Computed values

formula  case  theory  remark  result
Sn(NMe2)4 adsorbed on bare Ir(111)  undissociated, 0.98 molecules/nm²  r2SCAN+rVV10  partly dissociated, with a bond stretched by over 18%; at best metastable, as a reacted form is lower in r2SCAN+rVV10  shortest bond from adsorbate Sn to surface Ir 2.77 Å; shortest bond from adsorbate N to surface Ir 2.11 Å; largest change in Sn-N bond length on adsorption 0.369 Å; largest change in C-N bond length on adsorption 0.010 Å
amorphous SiO<sub>2</sub> (4.1 OH/nm²)  etch step (*O)SiF3 + HCl(g) → *OH + SiClF3(g) (HCl breaking the last Si-O back bond; once the site has reacted with 1 HF), bonded neighbors of one Si in the initial state: F (1.56 Å), F (1.57 Å), F (1.57 Å), O (1.59 Å), lateral cell area 1.45 nm²  r2SCAN+rVV10  not checked against measurements; one patch of a glass that a learned potential made; one site of one small amorphous model; the surface is metastable, as it has a lower form  adsorption energy before reaction (negative if bound) -0.36 eV; reaction energy (from the separated reactants to the separated products) 0.45 eV; reaction energy (from the separated reactants to the separated products, at the best site found) 0.40 eV; reaction energy (from the separated reactants to the adsorbed products, before desorption) 0.04 eV; desorption energy of the gaseous product 0.41 eV
monoclinic HfO<sub>2</sub>  Cd replacing Hf (CdHf), most stable geometry for each charge state  DD-r2SCAN  not checked against measurements  lowest principal value of the elastic dipole (positive if it expands the crystal) (charge -2, Fermi level at the valence band top) 7.5 eV; middle principal value of the elastic dipole (positive if it expands the crystal) (charge -2, Fermi level at the valence band top) 9.3 eV; highest principal value of the elastic dipole (positive if it expands the crystal) (charge -2, Fermi level at the valence band top) 17.4 eV
β-Si<sub>3</sub>N<sub>4</sub>(0001) with 6.0 × 10¹⁴ OH/cm² and 6.0 × 10¹⁴ NH/cm²  etch step (*N)2(*NH)Si(OH) + HCl(g) → (*N)2(*NH)SiCl + H2O(g) (HCl replacing OH), in-plane cell area of 1.50 nm²  r2SCAN+rVV10  the surface is metastable, as it has a lower form  change in the cell's outward dipole (at the transition state, from the surface before the step) 0.10 e Å; change in the cell's outward dipole (after the step, with any gaseous product gone, from the surface before the step) 0.04 e Å